First-principles data

Calculations on AgPd<sub>3</sub>Ca<sub>2</sub> [R-3m, #166] with PET-OMat-S (machine-learned potential) yield a formation energy per atom of -0.62 eV/atom.

Calculations on the (010) surface of WV<sub>9</sub> [P2<sub>1</sub>/m, #11] (t<sub>film</sub> = 8.4 Å) with PBEsol yield a workfunction of 4.87 eV.

With vdW-DF3-opt1, we obtain for Sb substituting for Se (site 1 of 2) in ScInSe2 [R3m] (1 in 26) (remark: doubtful: it includes the strain energy of another functional's geometry) a substitutional energy of 2.29 eV.

Calculations on Cu<sub>2</sub>GeTe<sub>3</sub> [Cmc2<sub>1</sub>, #36] with r²SCAN yield a density of states within about 0.4 eV of the Fermi energy of 0.227 states/eV per atom.